Relaxed structures from a DFT study of Ga on Al's site at the Sb core of the 30° Shockley partial in AlSb (F-43m)

They can include metastable forms and reference structures, such as a clean host or a free molecule. Learned potentials proposed many of the starting structures, and made any amorphous part.

The defect in the dipole's cell (Al287GaSb288), relaxed in r2SCAN:
576
Lattice="23.3494 -21.4254 1.0394 22.1577 21.4254 -0.9375 0 0 17.4789" pbc="T T T"
Sb 13.612 10.251 -0.4
Al 16.154 11.133 -0.263
Al 31.293 11.136 -0.33
Sb 18.73 6.685 -0.212
Sb 26.309 6.668 -0.179
Al 21.26 7.564 -0.176
Al 28.824 7.553 -0.238
Sb 21.23 10.238 -0.191
Sb 28.789 10.225 -0.242
Al 23.755 11.123 -0.186
Sb 16.183 13.814 -0.234
Al 18.723 14.699 -0.156
Al 26.273 14.688 -0.18
Al 18.8 4.013 -0.139
Al 26.385 3.996 -0.118
Sb 23.755 13.799 -0.147
Sb 18.792 17.376 -0.064
Sb 26.3 17.364 -0.096
Al 24 0.434 0.04
Al 16.572 0.458 0.048
Al 21.33 18.284 -0.037
Sb 14.118 -0.489 0.137
Al 14.135 -3.17 0.305
Al 29.27 -3.117 0.253
Sb 31.912 -7.559 0.422
Sb 34.465 -3.908 0.416
Al 11.68 -6.87 0.505
Al 34.444 -6.611 0.524
Sb 11.704 -4.24 0.515
Sb 9.132 -7.634 0.641
Al 6.646 -3.15 0.771
Al 37.026 -3.064 0.91
Sb 6.698 -0.457 0.933
Al 4.249 0.486 1.045
Sb 44.901 -0.461 1.166
Al 42.401 0.448 1.232
Sb 4.609 3.143 1.32
Sb 37.194 -0.404 1.367
Al 7.178 4.012 1.395
Sb 7.238 6.692 1.495
Al 37.579 4.08 1.616
Sb 37.619 6.742 1.655
Al 9.789 7.55 1.702
Sb 12.438 3.069 1.826
Sb 35.072 3.258 1.809
Al 32.586 7.617 1.804
Sb 32.567 10.278 1.831
Al 12.344 11.174 1.761
Sb 14.91 6.683 1.868
Sb 30.093 6.678 1.938
Sb 17.43 10.247 1.935
Sb 10.438 -0.686 2.007
Al 14.966 4.005 1.952
Al 30.159 4.001 2.004
Sb 22.526 6.672 2.017
Al 17.447 7.57 1.96
Al 25.048 7.557 2.007
Sb 25.013 10.231 1.995
Al 19.964 11.13 1.992
Al 27.532 11.114 1.951
Sb 19.978 13.807 2.031
Sb 27.522 13.787 1.987
Al 22.506 14.699 2.049
Sb 32.741 -0.452 2.119
Sb 20.076 3.115 2.068
Sb 27.653 3.107 2.069
Al 22.599 3.999 2.081
Sb 22.56 17.375 2.141
Al 25.084 18.282 2.116
Sb 25.302 -0.459 2.219
Al 20.238 0.447 2.244
Al 27.813 0.435 2.181
Sb 17.731 -0.449 2.292
Al 12.82 0.442 2.256
Sb 20.401 -18.297 2.395
Al 22.92 -17.39 2.358
Sb 22.991 -14.714 2.441
Al 22.99 -6.687 2.449
Sb 22.928 -4.014 2.375
Al 17.878 -3.122 2.404
Al 25.45 -3.129 2.381
Al 17.972 -13.805 2.505
Al 25.519 -13.823 2.452
Sb 17.976 -11.134 2.533
Sb 25.546 -11.145 2.482
Al 28.078 -10.259 2.53
Al 20.493 -10.248 2.484
Sb 20.47 -7.574 2.466
Sb 28.072 -7.581 2.5
Al 15.42 -6.707 2.55
Sb 15.377 -4.032 2.5
Sb 30.565 -4.01 2.48
Al 33.091 -3.075 2.532
Al 30.605 -6.687 2.581
Ga 10.402 -3.289 2.619
Al 35.056 0.719 2.619
Sb 33.166 -11.179 2.69
Al 12.935 -10.291 2.674
Sb 12.921 -7.628 2.711
Sb 35.716 -7.554 2.741
Al 7.876 -6.756 2.84
Sb 7.896 -4.092 2.898
Al 38.266 -6.699 2.98
Al 8.163 0.452 3.004
Sb 38.325 -4.02 3.07
Al 40.888 -3.142 3.169
Sb 3.081 -0.461 3.237
Al 0.588 0.459 3.301
Sb 41.152 -0.472 3.398
Al 38.655 0.401 3.502
Sb 8.503 3.08 3.562
Sb 38.803 3.102 3.75
Al 11.078 3.912 3.943
Sb 11.075 6.616 3.916
Al 36.366 7.61 3.861
Al 33.868 4.178 4.005
Sb 33.828 6.817 3.996
Al 13.609 7.555 4.029
Sb 13.612 10.25 3.971
Al 31.308 11.137 4.036
Al 28.832 7.566 4.128
Sb 28.797 10.238 4.126
Al 16.152 11.138 4.109
Sb 16.173 13.822 4.14
Sb 16.255 3.114 4.178
Sb 31.425 3.106 4.176
Al 18.791 4.002 4.234
Al 26.386 3.997 4.248
Sb 18.724 6.677 4.159
Sb 26.318 6.671 4.188
Al 21.255 7.561 4.195
Sb 21.231 10.237 4.178
Al 23.757 11.126 4.184
Sb 23.767 13.804 4.221
Al 18.714 14.701 4.219
Al 26.289 14.696 4.188
Al 31.52 0.41 4.329
Sb 23.874 3.108 4.275
Sb 18.772 17.377 4.319
Sb 26.347 17.377 4.267
Al 21.309 18.282 4.339
Sb 21.536 -0.453 4.417
Sb 29.02 -0.461 4.411
Al 24.04 0.438 4.396
Al 16.408 0.451 4.445
Sb 24.165 -18.289 4.538
Al 19.145 -17.399 4.597
Al 26.701 -17.384 4.552
Sb 26.78 -14.708 4.641
Al 21.73 -13.822 4.634
Sb 24.258 -7.579 4.643
Sb 19.15 -4.018 4.585
Sb 26.73 -4.023 4.589
Al 21.66 -3.124 4.552
Al 29.256 -3.123 4.63
Sb 13.88 -0.469 4.565
Sb 19.213 -14.719 4.673
Al 29.32 -13.823 4.709
Sb 21.749 -11.144 4.666
Sb 29.359 -11.14 4.729
Al 16.719 -10.255 4.73
Al 24.274 -10.255 4.664
Sb 16.697 -7.585 4.719
Al 19.208 -6.69 4.653
Al 26.787 -6.696 4.671
Al 14.099 -3.139 4.672
Sb 14.214 -11.16 4.827
Al 31.9 -10.25 4.849
Sb 31.916 -7.556 4.791
Sb 34.484 -3.906 4.78
Al 11.624 -6.696 4.875
Al 34.451 -6.611 4.89
Sb 11.592 -3.999 4.881
Sb 9.13 -7.62 5.01
Al 6.717 -3.156 5.132
Sb 6.976 -0.473 5.244
Al 35.116 0.718 5.233
Al 37.067 -3.098 5.259
Al 4.447 0.455 5.375
Sb 44.821 -0.461 5.561
Al 42.323 0.451 5.639
Sb 37.431 -0.472 5.715
Sb 4.64 3.128 5.679
Al 7.196 4.004 5.743
Sb 7.249 6.686 5.852
Al 37.606 4.082 5.955
Sb 37.628 6.744 6.025
Sb 35.116 3.235 6.133
Al 9.795 7.55 6.064
Al 12.344 11.177 6.13
Sb 12.4 3.049 6.219
Sb 14.899 6.666 6.242
Al 32.579 7.628 6.207
Sb 32.565 10.286 6.214
Al 14.946 3.982 6.331
Al 30.148 4.007 6.341
Sb 30.087 6.683 6.307
Al 17.439 7.56 6.329
Sb 17.427 10.239 6.302
Al 27.53 11.109 6.322
Sb 20.082 3.116 6.435
Sb 27.644 3.107 6.439
Al 22.603 3.999 6.45
Sb 22.529 6.672 6.385
Al 25.05 7.555 6.373
Sb 25.012 10.228 6.364
Al 19.962 11.125 6.36
Sb 19.982 13.802 6.396
Sb 27.516 13.78 6.362
Al 22.51 14.697 6.413
Sb 32.961 -0.391 6.472
Sb 22.571 17.374 6.498
Al 25.095 18.287 6.469
Sb 17.76 -0.455 6.594
Sb 25.27 -0.462 6.611
Al 20.26 0.447 6.576
Al 27.77 0.435 6.582
Al 22.908 -17.388 6.732
Sb 20.384 -18.295 6.77
Sb 22.986 -14.712 6.813
Al 25.513 -13.814 6.824
Sb 20.467 -7.574 6.843
Al 22.988 -6.689 6.823
Sb 15.378 -4.038 6.84
Sb 22.924 -4.016 6.752
Sb 30.59 -3.988 6.844
Al 17.879 -3.126 6.758
Al 25.445 -3.131 6.755
Al 12.665 0.43 6.806
Al 17.978 -13.802 6.873
Sb 17.978 -11.132 6.908
Sb 25.547 -11.137 6.852
Al 28.081 -10.251 6.902
Al 20.494 -10.247 6.857
Sb 28.082 -7.571 6.87
Al 15.426 -6.711 6.905
Al 30.617 -6.671 6.949
Al 33.122 -3.041 6.889
Al 12.934 -10.291 7.009
Sb 12.923 -7.629 7.004
Sb 33.168 -11.179 7.057
Sb 35.712 -7.552 7.113
Al 7.868 -6.768 7.219
Al 10.373 -3.276 7.186
Sb 7.864 -4.107 7.311
Al 38.259 -6.694 7.362
Sb 38.306 -4.013 7.468
Sb 3.126 -0.453 7.529
Al 40.866 -3.132 7.553
Al 0.627 0.46 7.616
Al 8.003 0.488 7.558
Sb 10.37 -0.661 7.81
Sb 41.058 -0.455 7.821
Al 38.552 0.476 7.964
Sb 8.463 3.116 7.954
Sb 38.786 3.15 8.136
Al 36.362 7.617 8.227
Al 11.056 3.929 8.325
Al 33.867 4.056 8.347
Sb 11.065 6.628 8.29
Sb 13.612 10.252 8.34
Sb 33.853 6.728 8.354
Al 13.605 7.558 8.399
Al 31.293 11.139 8.409
Sb 16.276 3.115 8.545
Sb 31.391 3.134 8.534
Sb 18.73 6.685 8.528
Al 28.825 7.553 8.501
Sb 21.23 10.238 8.549
Sb 28.79 10.226 8.497
Al 16.155 11.133 8.477
Sb 16.183 13.814 8.505
Al 31.607 0.471 8.615
Sb 23.87 3.105 8.648
Al 18.801 4.013 8.6
Al 26.385 3.996 8.621
Sb 26.309 6.668 8.561
Al 21.26 7.564 8.563
Al 23.755 11.123 8.554
Sb 23.755 13.799 8.593
Al 18.723 14.7 8.583
Al 26.273 14.688 8.559
Sb 26.3 17.364 8.643
Sb 29.098 -0.451 8.745
Sb 18.792 17.376 8.675
Al 21.331 18.283 8.702
Sb 21.488 -0.452 8.799
Al 24 0.434 8.779
Al 16.573 0.458 8.787
Sb 24.175 -18.289 8.897
Al 26.712 -17.387 8.908
Al 21.645 -3.123 8.923
Sb 14.118 -0.487 8.876
Al 19.145 -17.392 8.976
Sb 19.212 -14.714 9.046
Sb 26.785 -14.711 9
Al 21.73 -13.82 9.007
Sb 21.754 -11.143 9.037
Al 24.277 -10.252 9.035
Sb 24.265 -7.576 9.012
Al 19.194 -6.688 9.025
Al 26.793 -6.69 9.039
Sb 19.131 -4.013 8.957
Sb 26.741 -4.014 8.956
Al 14.141 -3.169 9.039
Al 29.27 -3.117 8.993
Al 29.326 -13.833 9.072
Sb 29.36 -11.148 9.096
Al 16.707 -10.254 9.101
Sb 16.679 -7.581 9.093
Sb 14.19 -11.137 9.197
Al 31.899 -10.254 9.217
Sb 31.912 -7.559 9.161
Al 11.684 -6.867 9.239
Sb 11.711 -4.237 9.241
Sb 34.465 -3.908 9.155
Al 34.444 -6.611 9.263
Sb 9.135 -7.631 9.381
Al 6.644 -3.15 9.51
Al 37.026 -3.064 9.649
Sb 6.698 -0.457 9.672
Al 4.249 0.487 9.784
Sb 44.901 -0.461 9.905
Al 42.401 0.448 9.971
Sb 37.194 -0.404 10.106
Sb 4.609 3.144 10.059
Al 7.177 4.014 10.134
Sb 7.238 6.693 10.235
Al 37.578 4.081 10.355
Sb 37.619 6.743 10.395
Al 9.789 7.55 10.441
Sb 35.072 3.258 10.548
Al 32.586 7.618 10.543
Al 12.344 11.174 10.5
Sb 12.44 3.075 10.565
Sb 14.911 6.684 10.607
Sb 32.567 10.279 10.57
Sb 10.437 -0.669 10.735
Al 14.968 4.007 10.692
Al 30.159 4.002 10.743
Sb 30.094 6.678 10.677
Al 17.448 7.57 10.699
Al 25.047 7.556 10.746
Sb 17.43 10.248 10.675
Sb 25.013 10.229 10.735
Al 19.964 11.131 10.732
Al 27.531 11.113 10.69
Sb 27.521 13.785 10.726
Sb 20.075 3.115 10.808
Sb 27.653 3.107 10.809
Al 22.598 3.999 10.821
Sb 22.526 6.672 10.756
Sb 19.978 13.808 10.771
Al 22.506 14.699 10.788
Sb 32.741 -0.452 10.859
Al 27.813 0.435 10.92
Sb 22.56 17.375 10.881
Al 25.084 18.282 10.855
Sb 25.302 -0.459 10.959
Sb 17.73 -0.449 11.032
Al 12.821 0.448 10.993
Al 20.237 0.447 10.983
Sb 20.401 -18.297 11.135
Al 22.92 -17.39 11.098
Sb 22.928 -4.014 11.115
Al 17.876 -3.122 11.144
Al 25.45 -3.129 11.12
Sb 22.991 -14.714 11.181
Al 17.972 -13.804 11.245
Al 25.519 -13.823 11.191
Sb 25.546 -11.145 11.222
Al 20.493 -10.247 11.223
Sb 20.469 -7.574 11.206
Sb 28.072 -7.581 11.24
Al 22.99 -6.687 11.188
Sb 15.375 -4.03 11.24
Sb 30.564 -4.01 11.22
Sb 17.976 -11.134 11.273
Al 28.078 -10.259 11.27
Al 15.419 -6.706 11.29
Al 30.605 -6.687 11.321
Al 33.091 -3.075 11.272
Sb 33.166 -11.178 11.429
Al 12.934 -10.288 11.414
Sb 12.92 -7.624 11.45
Al 10.4 -3.284 11.356
Al 35.055 0.719 11.359
Sb 35.716 -7.554 11.48
Al 7.873 -6.756 11.579
Sb 7.886 -4.092 11.643
Al 38.266 -6.699 11.719
Al 8.163 0.458 11.742
Sb 38.326 -4.02 11.809
Al 40.888 -3.142 11.909
Sb 3.082 -0.46 11.977
Al 0.589 0.459 12.04
Sb 41.152 -0.472 12.137
Al 38.654 0.401 12.242
Sb 8.501 3.084 12.302
Sb 38.802 3.102 12.489
Al 36.366 7.612 12.6
Al 11.078 3.912 12.683
Al 33.868 4.179 12.744
Sb 11.075 6.617 12.656
Sb 33.828 6.818 12.735
Sb 13.612 10.25 12.711
Al 13.609 7.555 12.769
Al 16.152 11.138 12.849
Al 31.308 11.138 12.775
Sb 16.255 3.114 12.918
Sb 31.425 3.107 12.915
Sb 18.724 6.677 12.899
Sb 26.318 6.671 12.928
Al 21.255 7.561 12.934
Al 28.833 7.566 12.867
Sb 21.23 10.237 12.918
Sb 28.796 10.238 12.865
Al 23.756 11.126 12.924
Sb 16.173 13.822 12.88
Al 26.288 14.696 12.928
Sb 23.874 3.108 13.014
Al 18.791 4.002 12.974
Al 26.386 3.997 12.987
Sb 23.766 13.803 12.961
Al 18.714 14.701 12.958
Sb 26.342 17.377 13.009
Al 24.04 0.438 13.135
Al 31.52 0.411 13.068
Sb 18.772 17.377 13.058
Al 21.309 18.282 13.079
Sb 21.535 -0.453 13.156
Sb 29.02 -0.46 13.151
Al 16.407 0.45 13.185
Sb 24.165 -18.289 13.277
Al 19.145 -17.399 13.336
Al 26.701 -17.384 13.292
Sb 19.148 -4.018 13.325
Sb 26.73 -4.023 13.328
Al 21.659 -3.124 13.291
Sb 13.878 -0.469 13.304
Sb 19.213 -14.719 13.413
Sb 26.78 -14.708 13.38
Al 21.731 -13.822 13.374
Al 29.32 -13.822 13.449
Sb 21.749 -11.144 13.405
Al 24.274 -10.255 13.403
Sb 24.258 -7.579 13.382
Al 19.208 -6.69 13.393
Al 26.787 -6.696 13.41
Al 14.097 -3.139 13.415
Al 29.256 -3.122 13.37
Sb 29.359 -11.14 13.468
Al 16.719 -10.254 13.469
Sb 16.696 -7.584 13.459
Sb 31.916 -7.556 13.53
Sb 34.484 -3.905 13.52
Sb 14.213 -11.158 13.567
Al 31.9 -10.25 13.588
Al 11.624 -6.694 13.618
Al 34.451 -6.611 13.629
Sb 11.589 -3.997 13.632
Sb 9.129 -7.619 13.749
Al 6.71 -3.156 13.875
Al 37.067 -3.097 13.998
Sb 6.977 -0.473 13.983
Al 35.116 0.718 13.972
Al 4.448 0.455 14.115
Sb 44.821 -0.461 14.301
Al 42.323 0.451 14.378
Sb 4.639 3.128 14.419
Sb 37.431 -0.472 14.454
Al 7.195 4.004 14.484
Sb 7.248 6.686 14.592
Al 37.606 4.082 14.694
Sb 37.628 6.744 14.764
Al 9.795 7.55 14.804
Sb 35.116 3.235 14.872
Al 32.579 7.628 14.946
Al 12.344 11.177 14.87
Sb 12.399 3.046 14.958
Sb 14.898 6.665 14.982
Sb 30.087 6.683 15.047
Sb 17.426 10.239 15.042
Sb 32.565 10.286 14.953
Al 14.944 3.981 15.071
Al 30.148 4.007 15.081
Sb 22.528 6.672 15.124
Al 17.438 7.559 15.069
Al 25.05 7.555 15.112
Sb 25.012 10.227 15.104
Al 19.962 11.125 15.1
Al 27.53 11.109 15.061
Sb 19.982 13.802 15.136
Sb 27.515 13.779 15.101
Sb 32.961 -0.391 15.211
Sb 20.082 3.115 15.175
Sb 27.644 3.108 15.179
Al 22.603 3.999 15.189
Al 22.509 14.697 15.153
Sb 22.569 17.374 15.239
Al 25.093 18.287 15.21
Sb 17.76 -0.455 15.333
Al 20.259 0.447 15.316
Al 27.77 0.435 15.322
Sb 25.27 -0.462 15.351
Sb 20.384 -18.295 15.509
Al 22.908 -17.389 15.472
Sb 22.924 -4.016 15.491
Al 17.876 -3.127 15.499
Al 25.444 -3.131 15.494
Al 12.663 0.427 15.547
Sb 22.986 -14.712 15.552
Al 17.978 -13.802 15.612
Al 25.513 -13.814 15.563
Sb 17.978 -11.132 15.647
Sb 25.547 -11.137 15.591
Al 28.081 -10.25 15.642
Al 20.494 -10.247 15.596
Sb 20.467 -7.574 15.582
Sb 28.082 -7.571 15.609
Al 15.424 -6.71 15.645
Al 22.987 -6.689 15.562
Sb 15.375 -4.037 15.583
Sb 30.59 -3.988 15.584
Al 33.122 -3.041 15.629
Sb 12.922 -7.627 15.747
Al 30.617 -6.67 15.688
Sb 33.167 -11.179 15.797
Al 12.934 -10.29 15.75
Sb 35.712 -7.552 15.853
Al 10.371 -3.28 15.937
Al 7.867 -6.769 15.958
Al 38.259 -6.694 16.101
Sb 7.862 -4.108 16.05
Sb 38.306 -4.013 16.207
Al 40.866 -3.132 16.292
Sb 3.126 -0.453 16.269
Al 8.005 0.485 16.299
Al 0.627 0.459 16.355
Sb 10.37 -0.665 16.56
Sb 41.058 -0.455 16.56
Al 38.552 0.475 16.703
Sb 8.463 3.114 16.694
Sb 38.786 3.15 16.875
Sb 11.065 6.626 17.029
Al 36.362 7.616 16.966
Al 11.055 3.927 17.065
Al 33.867 4.056 17.087
Sb 33.853 6.728 17.093
Al 13.604 7.557 17.138
Sb 16.276 3.114 17.284
Sb 31.391 3.134 17.273
Al 31.607 0.471 17.355
Sb 23.87 3.106 17.387
Sb 21.488 -0.452 17.538
Sb 29.098 -0.451 17.485
Sb 24.175 -18.289 17.637
Al 26.712 -17.387 17.647
Al 19.145 -17.393 17.715
Sb 26.785 -14.711 17.74
Al 21.73 -13.82 17.746
Sb 19.132 -4.013 17.696
Sb 26.741 -4.014 17.695
Al 21.646 -3.123 17.662
Sb 19.212 -14.714 17.786
Al 29.326 -13.834 17.812
Sb 21.754 -11.143 17.776
Sb 29.36 -11.148 17.835
Al 16.707 -10.254 17.84
Al 24.277 -10.252 17.775
Sb 16.68 -7.581 17.832
Sb 24.265 -7.576 17.752
Al 19.195 -6.688 17.764
Al 26.793 -6.69 17.779
Sb 14.191 -11.138 17.936
Al 31.899 -10.254 17.957
